Calculated properties

| Formula | Theory | Remark | Result |
|---|---|---|---|
| CoGa3(001) (P4_2/mnm) grown on Sr2Nb5O9(001) (P4/mmm) | r2SCAN+rVV10 | - | work of separation 1.46 J m⁻²; shortest film–substrate distance 2.01 Å; contact potential difference Φ(CoGa3) − Φ(Sr2Nb5O9) 3.36 eV |
| Im-3m Li(100) on P4/mmm NbRu(101) | r2SCAN+rVV10 | - | work of separation 2.15 J m⁻²; shortest film–substrate distance 2.66 Å; contact potential difference Φ(Li) − Φ(NbRu) -1.41 eV |
| Al2O3(11−20) (corundum structure)/Bi(0001) interface | r2SCAN+rVV10 | this method failed a lab check: a work of adhesion's change between two substrates | work of separation 0.340 J m⁻²; min(W_sep, 2γ_metal) 0.344 J m⁻²; contact angle 83.9 deg |
| P4mm BaTiO3(110) on Fm-3m ZrO2(110) | r2SCAN+rVV10 | - | work of separation 1.84 J m⁻²; shortest film–substrate distance 1.93 Å; interface dipole barrier 0.0804 eV |
| RbBr(110) (Fm-3m) grown on KMnF3(110) (Pm-3m) | r2SCAN+rVV10 | - | work of separation 0.434 J m⁻²; shortest film–substrate distance 2.66 Å; interface dipole barrier -0.304 eV |
| Fm-3m Rh2P(100) on Fm-3m TaN(100) | r2SCAN+rVV10 | - | work of separation 3.76 J m⁻²; shortest film–substrate distance 2.29 Å; contact potential difference Φ(Rh2P) − Φ(TaN) 1.48 eV |
| Im-3m Cr(110) on C2/m As2Te3(001) | r2SCAN+rVV10 | this method failed a lab check: work of separation | work of separation 2.39 J m⁻² |
| HoRh(111) (Pm-3m) grown on Ge4As2Te7(0001) (R-3m) | r2SCAN+rVV10 | this method failed a lab check: work of separation | work of separation 2.01 J m⁻² |
| P-3m1 Sb2Te(0001) on R-3m RbPrSe2(0001) | r2SCAN+rVV10 | this method failed a lab check: work of separation | work of separation 0.265 J m⁻² |
| MgF2(110) (rutile type)/Bi(0001) interface | r2SCAN+rVV10 | this method failed a lab check: a work of adhesion's change between two substrates | work of separation 0.260 J m⁻²; min(W_sep, 2γ_metal) 0.265 J m⁻²; contact angle 98.6 deg |
| two-layer CuTe2I slab | r2SCAN+rVV10 | - | work of separation 0.306 J m⁻²; shear stiffness 21.1 GPa/nm; interlayer gap between outermost atomic planes 2.55 Å |
| R-3m PtCoO2(0001) on I-42d CuInSe2(110) | r2SCAN+rVV10 | this method failed a lab check: work of separation | work of separation 2.78 J m⁻² |
| TaO2(110) (P4_2/mnm) grown on Cs2PtC2(10-10) (P-3m1) | r2SCAN+rVV10 | this method failed a lab check: work of separation | work of separation 0.319 J m⁻² |
| I4/mmm Sr2ZnN2(001) on R-3m Sb2Te3(0001) | r2SCAN+rVV10 | - | work of separation 0.681 J m⁻²; shortest film–substrate distance 3.42 Å; interface dipole barrier -2.71 eV |
| Al2O3(11−20) (corundum structure)/CuZn(110) interface | r2SCAN+rVV10 | this method failed a lab check: a work of adhesion's change between two substrates | work of separation 1.00 J m⁻²; min(W_sep, 2γ_metal) 1.00 J m⁻²; contact angle 112 deg |
| Sn(110) (I4_1/amd) grown on Fe3Al2Si4(001) (Cmcm), coincidence cell 2 | r2SCAN+rVV10 | - | work of separation 2.47 J m⁻²; shortest film–substrate distance 2.52 Å; contact potential difference Φ(Sn) − Φ(Fe3Al2Si4) 0.477 eV |
| Ta(100) (Im-3m) grown on Na(100) (Im-3m) | r2SCAN+rVV10 | - | work of separation 1.08 J m⁻²; shortest film–substrate distance 3.33 Å; contact potential difference Φ(Ta) − Φ(Na) 1.20 eV |
| HfSiO4(101) (zircon type)/Ni(111) interface | r2SCAN+rVV10 | this method failed a lab check: a work of adhesion's change between two substrates | work of separation 1.51 J m⁻²; min(W_sep, 2γ_metal) 1.51 J m⁻²; contact angle 113 deg |
| Rh(110) (Fm-3m) grown on MoO2(100) (P4_2/mnm) | r2SCAN+rVV10 | - | work of separation 2.33 J m⁻²; shortest film–substrate distance 1.95 Å; contact potential difference Φ(Rh) − Φ(MoO2) -1.74 eV |
| Nb(110) (Im-3m) grown on 4H SiC(10-10) | r2SCAN+rVV10 | this method failed a lab check: work of separation | work of separation 3.92 J m⁻² |
| HfB2(0001) (P6/mmm) grown on BaMg2Sb2(0001) (P-3m1) | r2SCAN+rVV10 | this method failed a lab check: work of separation | work of separation 1.99 J m⁻² |
| Sc2C(0001) (P-3m1) grown on W(110) (Im-3m), coincidence cell 3 | r2SCAN+rVV10 | - | work of separation 3.60 J m⁻²; shortest film–substrate distance 2.83 Å; contact potential difference Φ(Sc2C) − Φ(W) -0.838 eV |
| WSi2(110) (I4/mmm) grown on InGa3N4(010) (Cm) [wurtzite (11-20)] | r2SCAN+rVV10 | this method failed a lab check: work of separation | work of separation 2.02 J m⁻² |
| Pmc21 AlGaN2(100) [wurtzite (11-20)] on P2/c Lu2WO6(101), fit 2 | r2SCAN+rVV10 | - | work of separation 3.09 J m⁻²; shortest film–substrate distance 1.71 Å; interface dipole barrier -1.45 eV |